First-principles data

r2SCAN run on rhombohedral CaLa2Ag2Al7 in R-3m finished: magnitude of the La quadrupole coupling constant = 8.30 MHz, highest ν_NQR(La) = 1.78 MHz, electric field gradient (EFG) V_zz at silver nuclei = -4.54 ×10²¹ V/m², (V_xx − V_yy)/V_zz at the Ag site = 0.00
r2SCAN run on tetragonal Sr2MnRh3Sn4 in P-4m2 finished: theoretical bandgap = 0.00 eV
r2SCAN+rVV10 run on monoclinic LiPuSn2Se4 in P2/m finished: formation energy per atom = -1.03 eV atom⁻¹
r2SCAN run on Cu6Au5In in Cmmm finished: reflectivity (450 nm) = 50 %, reflectivity (550 nm) = 65 %, reflectivity (633 nm) = 83 %, reflectivity (650 nm) = 86 %